DFT results

| crystal | symmetry | expt. | method | remark | formation energy [eV/atom] |
|---|---|---|---|---|---|
| tetragonal In3P2As | I-4m2, no. 119 | - | DFT (PBEsol) | - | -0.20 |
| orthorhombic Hf3TaSiGe | Aem2, no. 39 | - | PET-OMat-S (machine-learned potential) | - | -0.62 |
| orthorhombic Cr3C2 | Cmcm, no. 63 | Cr3C2 (orthorhombic, Pnma): formation enthalpy -21.01 kcal/mol | SevenNet-l3i5 (machine-learned potential) | - | -0.19 |
| Cu6Si | R-3m | - | r2SCAN+rVV10 | - | -0.02 |
| TiHfSn2S8 | P2/m | - | DFT-LDA | doubtful: it includes the strain energy of another functional's geometry | -1.05 |
| rhombohedral Fe2Co3Ni2 | R3m, no. 160 | - | DFT (PBEsol) | - | 0.04 |
| orthorhombic LaTlS2 | Imma, no. 74 | - | SCAN | doubtful: it includes the strain energy of another functional's geometry | -1.63 |
| tetragonal NaZn4As3 | P4/mmm, no. 123 | - | r2SCAN meta-GGA | - | -0.30 |